Computed values

Calculations on electron transport in Ag2O11Te4 (P-1) with HSE06 + spin-orbit coupling yield a Seebeck coefficient at 600 K (doping 1e+18 per cm³) of -641 μV/K, a Seebeck coefficient at 600 K (doping 1e+19 per cm³) of -444 μV/K, a Seebeck coefficient at 600 K (doping 1e+20 per cm³) of -256 μV/K and a Seebeck coefficient at 600 K (doping 1e+21 per cm³) of -86 μV/K.

Calculations on normal spinel Mg2SnO4 (Fd-3m) with r2SCAN meta-GGA yield an electronic permittivity of 3.51, an ionic permittivity of 5.69, a refractive index of 1.87, a birefringence of 0.000, a reflectance below the gap of 0.092 and an electronic polarisability of 8.56 Å³ per formula unit.

With HSE06 + spin-orbit coupling, we obtain for electron transport in Bi2OSr4 (I4/mmm) a Seebeck coefficient at 600 K (doping 1e+18 per cm³) of -428 μV/K, a Seebeck coefficient at 600 K (doping 1e+19 per cm³) of -239 μV/K and a Seebeck coefficient at 600 K (doping 1e+20 per cm³) of -101 μV/K.

With r²SCAN+rVV10, we obtain for MgZnTe2 (Pna21) a vibrational free energy (50 K) of 25 meV/atom, a vibrational free energy (100 K) of 19 meV/atom, a vibrational free energy (200 K) of -5 meV/atom, a vibrational free energy (298 K) of -41 meV/atom, a vibrational free energy (600 K) of -194 meV/atom and a vibrational free energy (1000 K) of -457 meV/atom.

Calculations on As2LaO8Sc (P-3m1) with HSE06 hybrid DFT yield an electronic permittivity of 3.15, a refractive index of 1.78, a birefringence of 0.020, a reflectance below the gap of 0.078 and an electronic polarisability of 17.5 Å³ per formula unit.

With r²SCAN + spin-orbit coupling, we obtain for electrons in Li3Sc(BO3)2 (P21/c) a Seebeck coefficient at 600 K (doping 1e+18 per cm³) of -745 μV/K, a Seebeck coefficient at 600 K (doping 1e+19 per cm³) of -547 μV/K, a Seebeck coefficient at 600 K (doping 1e+20 per cm³) of -350 μV/K and a Seebeck coefficient at 600 K (doping 1e+21 per cm³) of -163 μV/K.

Calculations on ordered Ba0.75Sr0.25MoO4 (P1) with r2SCAN meta-GGA (remark: signs depend on the cell's orientation) yield a second-harmonic coefficient (d33) of -0.20 pm/V, a second-harmonic coefficient (d16) of 0.17 pm/V, a second-harmonic coefficient (d32) of 0.10 pm/V, a second-harmonic coefficient (d22) of -0.08 pm/V, a second-harmonic coefficient (d13) of 0.07 pm/V and a second-harmonic coefficient (d23) of -0.07 pm/V.

With r²SCAN+rVV10, we obtain for ThSe2 (thorium(IV) selenide) (Pnma) (for T = 600 K) a lattice thermal conductivity of 0.87 W/(m K), an isotopically pure lattice thermal conductivity of 0.88 W/(m K), a lattice thermal conductivity in 100 nm grains of 0.77 W/(m K), a lattice thermal diffusivity of 0.54 mm²/s, an isochoric heat capacity of 1.61 MJ/(m³ K) and a heat capacity weighted anharmonic linewidth percent of frequency of 4.5.

With r2SCAN meta-GGA, we obtain for B6Ba2MgO12 (R-3) (for T = 300 K) a frequency below which heat is carried (50%) of 58 cm-1 and a frequency below which heat is carried (90%) of 149 cm-1.

Calculations on Ho2SiO4S (Pbcm) (at 300 K) with r2SCAN meta-GGA yield a frequency below which heat is carried in 100 nm grains (50%) of 75 cm-1 and a frequency below which heat is carried in 100 nm grains (90%) of 285 cm-1.

With r2SCAN meta-GGA, we obtain for As2CoLaNi (P4/nmm) a plasma energy (a) of 4.4 eV and a plasma energy (c) of 2.3 eV.

With r2SCAN meta-GGA, we obtain for Ge3NaP3 (Pmc21) a static dielectric constant of 10.8.

Calculations on Cu3STe3V (R3m) with r2SCAN meta-GGA yield an isochoric specific heat at 298 K of 0.284 J/(g K).

With r²SCAN+U, we obtain for Cs2CoO3 (Cmce) (at 300 K) a frequency below which heat is carried (50%) of 29 cm-1 and a frequency below which heat is carried (90%) of 245 cm-1.

With HSE06 hybrid DFT, we obtain for O 1s core electrons in LN-type zinc metatitanate a binding energy from the valence band top of 526.54 eV.

Calculations on electron transport in As4CdGa2Sn (I-42m) with HSE06 + spin-orbit coupling yield a Seebeck coefficient at 900 K (doping 1e+18 per cm³) of -257 μV/K and a Seebeck coefficient at 900 K (doping 1e+19 per cm³) of -120 μV/K.

With r2SCAN meta-GGA, we obtain for ZnIrSbO6 (P42nm) a vibrational free energy (50 K) of 72 meV/atom, a vibrational free energy (100 K) of 70 meV/atom, a vibrational free energy (200 K) of 63 meV/atom, a vibrational free energy (298 K) of 48 meV/atom, a vibrational free energy (600 K) of -32 meV/atom and a vibrational free energy (1000 K) of -193 meV/atom.

With r2SCAN meta-GGA, we obtain for ordered Hf0.875Zr0.125O2 (P1) (remark: signs depend on the cell's orientation) a Pockels coefficient (r53) of -1.34 pm/V, a Pockels coefficient (r43) of 1.33 pm/V, a Pockels coefficient (r11) of 0.63 pm/V, a Pockels coefficient (r22) of -0.62 pm/V, a Pockels coefficient (r33) of 0.14 pm/V and a Pockels coefficient (r23) of -0.13 pm/V.

Calculations on holes in the valence band of Hg2INaO2 (P6222) with r²SCAN + spin-orbit coupling yield a highest power factor over relaxation time (300 K) of 17 ×10¹⁰ W/(m K² s), a highest power factor over relaxation time (600 K) of 27 ×10¹⁰ W/(m K² s) and a highest power factor over relaxation time (900 K) of 37 ×10¹⁰ W/(m K² s).

Calculations on Cl2Ge3La3 (C2/m) with r²SCAN + spin-orbit coupling (remark: The undoped crystal's own electrons and holes change the coefficient by 10 μV/K or more up to 10²¹ per cm³ at 300 K, up to 10²¹ at 600 K and up to 10²¹ at 900 K, and the second set's often at heavier doping and lower temperature too. Those values, of which some even have their sign reversed, hang on the overlap, and on giving electrons and holes the same relaxation time. r2SCAN can close a real gap. HSE06 gives these bands no gap) yield a undoped conductivity over relaxation time (third, 300 K) of 8.0 ×10¹⁸ per Ω m s, a undoped conductivity over relaxation time (third, 600 K) of 7.1 ×10¹⁸ per Ω m s and a undoped conductivity over relaxation time (third, 900 K) of 6.6 ×10¹⁸ per Ω m s.

With r2SCAN meta-GGA, we obtain for Ca2CuO6Ru (P21/c) a rms displacement along one axis at 298 K (Ca) of 0.081 Å, a rms displacement along one axis at 298 K (Cu) of 0.063 Å, a rms displacement along one axis at 298 K (Ru) of 0.057 Å and a rms displacement along one axis at 298 K (O) of 0.082 Å.

With r²SCAN + spin-orbit coupling, we obtain for holes in the valence band of SrAl2Si2O8 (strontium aluminosilicate) (P-3c1) a Seebeck coefficient at 600 K (doping 1e+18 per cm³) of 764 μV/K, a Seebeck coefficient at 600 K (doping 1e+19 per cm³) of 566 μV/K, a Seebeck coefficient at 600 K (doping 1e+20 per cm³) of 368 μV/K and a Seebeck coefficient at 600 K (doping 1e+21 per cm³) of 175 μV/K.

Calculations on SrScO(BO3) (Pnma) with r2SCAN meta-GGA yield a calculated band gap of 4.61 eV.

Calculations on Ga3AlSb4 (P-43m) with HSE06 + spin-orbit coupling yield a undoped conductivity over relaxation time (600 K) of 0.0016 ×10¹⁸ per Ω m s and a undoped conductivity over relaxation time (900 K) of 0.046 ×10¹⁸ per Ω m s.